PBEsol (partly with r²SCAN force constants) + T-matrix and Boltzmann transport predicts that substitutional Pb on the Si site in 4H-silicon carbide in P63mc (4H polytype, Si(h) site, q = 0, defect concentration 1×10²⁰ cm⁻³) (remark: the same calculation in r2SCAN missed its lab check; from a small supercell, whose images affect the defect strongly) has a mean phonon-defect scattering rate from the force-constant change alone (2 THz) of 0.038 ns⁻¹, a mean phonon-defect scattering rate from the force-constant change alone (3 THz) of 0.25 ns⁻¹, a mean phonon-defect scattering rate from the force-constant change alone (4 THz) of 1.1 ns⁻¹, a mean phonon-defect scattering rate from the force-constant change alone (6 THz) of 17 ns⁻¹, a mean phonon-defect scattering rate from the force-constant change alone (8 THz) of 88 ns⁻¹ and a mean phonon-defect scattering rate from the force-constant change alone (12 THz) of 27 ns⁻¹.